Calculated properties

SrGeOSe2 (space group P212121), (100) surface, 4.6 Å film by BEEF-vdW => electron affinity 3.5 eV
KAuC2 (space group P4/mmm), (110) surface, 6.0 Å thick film by GGA-PBEsol => electron affinity 2.8 eV